Simulation summary

According to PBE0-D3(BJ) on r²SCAN+rVV10 geometries, the reaction Si-C + H2O → Si-OH + H-C of one molecule with one Si-C bond in amorphous SiCN:H dielectric whose H atomic fraction is 39% (represented by Si36N22C28H54) (one typical bond, r = 1.9 Å, θ(Si–C–X) = 104°/110°/121°, nearest neighbors of attacked Si: 1 N and 3 C, of leaving C: 1 H and 3 Si) (remark: the glass is a bond-switching model) has a theoretical gamma-point energy gap of the simulation cell before exposure to the molecule of 5.46 eV, a theoretical Γ-point band gap of the supercell in the pre-reaction complex of 5.44 eV, a theoretical Eg (Γ point, TS) of 5.42 eV and a theoretical band gap Eg of the simulation cell (Γ point, product) of 5.18 eV.